Simulation summary

formula, case, theory, remark, result
gas-phase reaction YCp3(thf) → YCp3 + THF, thf: tetrahydrofuran, a collision-limit estimate on PBE0-D3(BJ), not checked against measurements; at the collision or kT/h limit, log10 of the upper limit to the high-pressure-limit rate constant (s⁻¹) at 300 °C 13.1; log10 of the upper limit to the high-pressure-limit rate constant (s⁻¹) at 400 °C 13.1
gas-phase reaction ZnCl(NEtMe) → Zn(NEtMe) + Cl, -, a collision-limit estimate on ωB97M(2)//PBE0-D3(BJ), not checked against measurements, log10 of the upper limit to the high-pressure-limit rate constant (s⁻¹) at 200 °C -32.7; log10 of the upper limit to the high-pressure-limit rate constant (s⁻¹) at 300 °C -24.0; log10 of the upper limit to the high-pressure-limit rate constant (s⁻¹) at 400 °C -17.8
gas-phase reaction SiCl3(NMe2) → SiCl2(NMe2) + Cl, -, a collision-limit estimate on ωB97M-V//PBE0-D3(BJ), not checked against measurements, log10 of the upper limit to the high-pressure-limit rate constant (s⁻¹) at 200 °C -34.4; log10 of the upper limit to the high-pressure-limit rate constant (s⁻¹) at 300 °C -25.4; log10 of the upper limit to the high-pressure-limit rate constant (s⁻¹) at 400 °C -19.1
gas-phase reaction MnI → Mn + I, -, a collision-limit estimate on ωB97M-V//PBE0-D3(BJ), not checked against measurements, log10 of the upper limit to the high-pressure-limit rate constant (s⁻¹) at 200 °C -6.8; log10 of the upper limit to the high-pressure-limit rate constant (s⁻¹) at 300 °C -3.2; log10 of the upper limit to the high-pressure-limit rate constant (s⁻¹) at 400 °C -0.6
gas-phase reaction Hf(tBu)4 → Hf(tBu)3 + tBu, -, a collision-limit estimate on ωB97M-V//PBE0-D3(BJ), not checked against measurements; the functionals disagree widely, log10 of the upper limit to the high-pressure-limit rate constant (s⁻¹) at 200 °C -11.2; log10 of the upper limit to the high-pressure-limit rate constant (s⁻¹) at 300 °C -5.5; log10 of the upper limit to the high-pressure-limit rate constant (s⁻¹) at 400 °C -1.5
the gas-phase reaction Ga(dmamp)3 → Ga(dmamp)2 + dmamp, dmamp: 1-dimethylamino-2-methyl-2-propoxo, a collision-limit estimate on r2SCAN-D4//PBE0-D3(BJ), not checked against measurements, log10 of the upper limit to the high-pressure-limit rate constant (s⁻¹) at 200 °C -15.6; log10 of the upper limit to the high-pressure-limit rate constant (s⁻¹) at 300 °C -8.9; log10 of the upper limit to the high-pressure-limit rate constant (s⁻¹) at 400 °C -4.2
gas-phase reaction ScCp2Et → ScCp2 + Et, -, a collision-limit estimate on PBE0-D3(BJ), not checked against measurements, log10 of the upper limit to the high-pressure-limit rate constant (s⁻¹) at 200 °C -5.3; log10 of the upper limit to the high-pressure-limit rate constant (s⁻¹) at 300 °C -0.9; log10 of the upper limit to the high-pressure-limit rate constant (s⁻¹) at 400 °C 2.2
the gas-phase reaction Zn(NMe2)(OH) → Zn(NMe2) + OH, -, a collision-limit estimate on PBE0-D3(BJ), not checked against measurements, log10 of the upper limit to the high-pressure-limit rate constant (s⁻¹) at 200 °C -26.6; log10 of the upper limit to the high-pressure-limit rate constant (s⁻¹) at 300 °C -18.8; log10 of the upper limit to the high-pressure-limit rate constant (s⁻¹) at 400 °C -13.4